- InN (P63mc), wurtzite structure, in tension along [10-10], other stresses relaxed: r²SCAN distance between the In-N neighbours that the load stretches most (at 12.5% tensile strain) 2.261 Å, distance between the In-N neighbours that the load stretches most (at 15% tensile strain) 2.293 Å, distance between the In-N neighbours that the load stretches most (at 16.2% tensile strain) 2.303 Å, distance between the In-N neighbours that the load stretches most (at 16.9% tensile strain) 2.309 Å, distance between the In-N neighbours that the load stretches most (at 17.2% tensile strain) 2.306 Å